r2SCAN gives ZnGa3Al4 [Imm2] a product of resistivity and electron mean free path along the least favourable axis of 10.2 ×10⁻¹⁶ Ω m².
r2SCAN gives In2Sr2Zn15 [R-3m, rhombohedral] a product of resistivity and electron mean free path along the least favourable axis of 23.7 ×10⁻¹⁶ Ω m².
r2SCAN gives CuPd4Y5 [P4/mmm, tetragonal] a product of resistivity and electron mean free path along the least favourable axis of 12.4 ×10⁻¹⁶ Ω m².
r2SCAN predicts that CrIr6W [P4/mmm, tetragonal] has a product of resistivity and electron mean free path along the least favourable axis of 9.40 ×10⁻¹⁶ Ω m² and a spin polarization of the current of 17 %.
r2SCAN gives Al3La3RhSi2 [P-62m, hexagonal] a product of resistivity and electron mean free path along the least favourable axis of 42.5 ×10⁻¹⁶ Ω m².
r2SCAN predicts that Mg4Pd15Cu [P4/mmm] has a product of resistivity and electron mean free path along the least favourable axis of 10.2 ×10⁻¹⁶ Ω m².
r2SCAN gives RhSn2Sr [Cmcm, orthorhombic] a product of resistivity and electron mean free path along the least favourable axis of 24.4 ×10⁻¹⁶ Ω m².
r2SCAN predicts that BiInNbO6 [P4_2nm, tetragonal] has a product of resistivity and electron mean free path along the least favourable axis of 233 ×10⁻¹⁶ Ω m².
r2SCAN+rVV10 gives Ba6N2Rh [C2/m, monoclinic] a product of resistivity and electron mean free path along the least favourable axis of 124 ×10⁻¹⁶ Ω m² and a spin polarization of the current of 13 %.
r2SCAN+rVV10 gives ScTe4 [P4/mcc] a product of resistivity and electron mean free path along the least favourable axis of 238 ×10⁻¹⁶ Ω m².
r2SCAN gives Mo4VW4 [Fmmm, orthorhombic] a product of resistivity and electron mean free path along the least favourable axis of 9.39 ×10⁻¹⁶ Ω m².
r2SCAN gives Hf3Nb3Sn2 [R32, rhombohedral] a product of resistivity and electron mean free path along the least favourable axis of 13.4 ×10⁻¹⁶ Ω m².
r2SCAN gives CdPd6V [P4/mmm, tetragonal] a product of resistivity and electron mean free path along the least favourable axis of 23.5 ×10⁻¹⁶ Ω m².
r2SCAN predicts that YSc2Al3 [P4/mmm] has a product of resistivity and electron mean free path along the least favourable axis of 27.6 ×10⁻¹⁶ Ω m².
r2SCAN+U gives FMn6O11 [C2, monoclinic] a product of resistivity and electron mean free path along the least favourable axis of 92.6 ×10⁻¹⁶ Ω m².
r2SCAN gives La2MgPd4Sn3 [P-4m2, tetragonal] a product of resistivity and electron mean free path along the least favourable axis of 32.9 ×10⁻¹⁶ Ω m².
r2SCAN gives Tb2CoGa8 [P4/mmm] a product of resistivity and electron mean free path along the least favourable axis of 29.8 ×10⁻¹⁶ Ω m².
r2SCAN+rVV10 predicts that IrTaTe4 [Cm, monoclinic] has a product of resistivity and electron mean free path along the least favourable axis of 458 ×10⁻¹⁶ Ω m².
r2SCAN predicts that Ga6La5Y [Cmmm, orthorhombic] has a product of resistivity and electron mean free path along the least favourable axis of 28.8 ×10⁻¹⁶ Ω m².
r2SCAN gives CoPt2Sn4 [R-3m, rhombohedral] a product of resistivity and electron mean free path along the least favourable axis of 52.9 ×10⁻¹⁶ Ω m².
r2SCAN predicts that AuLa2Sn [P2_1/m, monoclinic] has a product of resistivity and electron mean free path along the least favourable axis of 38.6 ×10⁻¹⁶ Ω m² and a spin polarization of the current of 20 %.
r2SCAN predicts that B6Ta2Ti2V [Cmmm, orthorhombic] has a product of resistivity and electron mean free path along the least favourable axis of 37.8 ×10⁻¹⁶ Ω m².
r2SCAN predicts that CaEuRh2Sn4 [Amm2] has a product of resistivity and electron mean free path along the least favourable axis of 26.6 ×10⁻¹⁶ Ω m².
r2SCAN predicts that Ag4Pt [R-3m, rhombohedral] has a product of resistivity and electron mean free path along the least favourable axis of 15.0 ×10⁻¹⁶ Ω m².